With MACE-MPA-0 (machine-learned potential), we obtain for Au8Zn2Cd [C2/m] a bulk modulus of 112 GPa.
With PET-MAD-S 1.6 (machine-learned potential), we obtain for Mo4IrRhCu2 [P4/mmm, #123] (biaxial ε∥ = -3%, (001) plane) an energy difference ΔE with respect to the unstrained lattice of 31.42 meV per atom and a direction-averaged in-plane stress σip (positive for tension) of -13.15 GPa.
Calculations on Cr5Ru3 [Cmmm, #65] with PBEsol+SOC yield a calculated energy gap of 0.00 eV. Experimentally, Cr5Ru3 (phase not stated) has a band gap of 0 eV (a metal, no gap).
Calculations on C4Cl6 [C2/m, #12] with r2SCAN+D3(BJ) yield a density of 1.699 g/cm3, an average nearest-neighbor distance ⟨dNN⟩ of 1.600 Å, a lattice parameter c of 5.681 Å and a mean radius of the first coordination shell around the chlorine site of 1.786 Å.